Computed values

the surface reaction CH₃CH(CH₃)OH* → CH₃CH(CH₃)O* + H* on the (111) face of iridium at an initial methylcyclopentadienyl (MeCp) coverage of 1.9 nm⁻² (in-plane cell area 1.61 nm²) was studied in optB88-vdW//rev-vdW-DF2 (remark: the same calculation in rev-vdW-DF2 missed its lab check on clean surfaces' barriers), where its transition-state energy relative to the adsorbed reactant equals 0.62 eV.
Within r2SCAN+rVV10//rev-vdW-DF2, the reaction Rh(EtCp)(chd)* → Rh(EtCp)* + chd* on Rh(211) precovered with 1.1 (EtCp) per nm² (1.78 nm² cell, chd: 1,3-cyclohexadiene) (remark: the same calculation in rev-vdW-DF2 missed its lab check on clean surfaces' barriers; an adsorbate's ring lies on the surface, and has nearly left its metal; DFT didn't follow the whole path; the slab's lower magnetic state isn't used) is found to have a transition-state energy relative to the adsorbed reactant of 0.27 eV.
Within rev-vdW-DF2, the reaction Ni(CH3CH(CH2)NCHCHNCH(CH3)CH3)(iPr-dad)* → Ni(iPr-dad)* + CH3CH(CH2)NCHCHNCH(CH3)CH3* on Al-terminated NiAl(100) (iPr-dad: 1,4-diisopropyl-1,4-diazabutadiene) (remark: this method missed its lab check; the saddle has no imaginary mode on a rigid slab; DFT didn't follow the whole path) is found to have a transition-state energy relative to the adsorbed reactant of 0.80 eV.
the BH₃* → BH₂* + H* step on ruthenium(0001) carrying 3.1 preadsorbed N,N'-dimethylacetamidinate (Me-amd) ligands per nm² (1.59 nm² cell, Me-amd: N,N'-dimethylacetamidinate) was studied in r2SCAN+rVV10//rev-vdW-DF2 (remark: the same calculation in rev-vdW-DF2 missed its lab check on clean surfaces' barriers), where its transition-state energy relative to the adsorbed reactant equals 0.18 eV and its reverse barrier height, Eb,rev, from products at infinite separation on the surface equals 0.20 eV.
CH₃CH₂OH* → CH₃CHOH* + H* on Mo(110) already carrying 4.5 × 10¹⁴ N(CH₃)₂/cm² (in-plane cell area 1.12 nm²) was studied in rev-vdW-DF2 (remark: this method missed its lab check on clean surfaces' barriers; the layer rearranges into a higher form than its reference, and a lower one may exist), where its transition-state energy relative to the adsorbed reactant equals 0.78 eV, its reverse barrier height, Eb,rev, from products at infinite separation on the surface equals 1.00 eV and its apparent activation energy relative to the gas-phase reactant equals 0.46 eV.
I transfer from adsorbed SiI₃ to the Si/Ti-terminated C54-TiSi₂(131) surface (unit cell with a < b < c) to give SiI₂* and I* was studied in optB88-vdW//rev-vdW-DF2 (remark: the same calculation in rev-vdW-DF2 missed its lab check), where its transition-state energy relative to the adsorbed reactant equals 0.02 eV.
the reaction Cu(iPr-amd)* → Cu* + iPr-amd* on Al/Cu-terminated θ-CuAl2(101) (iPr-amd: N,N'-diisopropylacetamidinate) was studied in optB88-vdW//rev-vdW-DF2 (remark: the same calculation in rev-vdW-DF2 missed its lab check; the saddle has no imaginary mode on a rigid slab), where its transition-state energy relative to the adsorbed reactant equals 0.42 eV and its apparent activation energy relative to the gas-phase reactant equals -4.11 eV.
Within rev-vdW-DF2, the elementary step CH₃CHCH₂* + * → CH₂CHCH₂* + H* on Ni₂Al₃(101̄1) with Al termination (remark: this method missed its lab check) is found to have a transition-state energy relative to the adsorbed reactant of 1.02 eV and an apparent activation energy relative to the gas-phase reactant of -0.55 eV.
the reaction Al(N(CH3)2)2(Cp)* → Al(N(CH3)2)(Cp)* + N(CH3)2* on Al/Cu-terminated η2-CuAl(001) (axes b < c < a) was studied in r2SCAN+rVV10//rev-vdW-DF2 (remark: the same calculation in rev-vdW-DF2 missed its lab check; an adsorbate's ring lies on the surface, and has nearly left its metal), where its transition-state energy relative to the adsorbed reactant equals 0.75 eV.